DFT results

r2SCAN gives interstitial-type O defect near the boundary of non-crystalline Al2O3 on non-crystalline InGa3Zn2O8 (host a-InGa3Zn2O8, depth from interface 1: 0.2 Å, bonded neighbors: 1 O at q = +2, 2 Ga and 2 Zn at q = -2) (remark: one site in one model; a metastable level in HSE06; the glass itself may hold the carrier; includes a wider rearrangement of the stack; its depth differs with its charge; the same calculation in HSE06 missed its lab check) a +1/-1 trap level above the valence band edge of amorphous InGa3Zn2O8 of 0.78 eV.
r2SCAN gives substitutional C on an O site with added H near the amorphous HfO2/amorphous InGa3Zn2O8 interface (a-InGa3Zn2O8 side of interface 2, d = 6.8 Å) (remark: one site in one model; one charge is only metastable; the glass itself may hold the carrier; includes a wider rearrangement of the stack; the same calculation in HSE06 missed its lab check) a +1/0 trap level above the valence band edge of amorphous InGa3Zn2O8 of 2.20 eV.